Cs2Ca2AsSb in P4mm was studied in HSE06, where its calculated E$_{gap}$ equals 2.17 eV. Within HSEsol, the (110) face of tetragonal Pt$_{5}$Pd$_{3}$ intermetallic in P4/mmm (9.8 Å film) is found to have a calculated E$_{gap}$ of 0.00 eV. Within r2SCAN0, Ca2MgAsBi in Cmc21 is found to have a calculated E$_{gap}$ of 2.39 eV. Within PBEsol, the (110) surface of ZnSiSb2 in I-42d (6.4 Å film) is found to have a calculated E$_{gap}$ of 0.00 eV.